Computed values

Task: estimate the PET-MAD-S 1.6 (machine-learned potential) result for Ag5PS4ICl (space group Pm).
Answer: energy of mixing from Ag5PS4I2 and Ag5PS4Cl2 in the Amm2 structure -3.997 meV/atom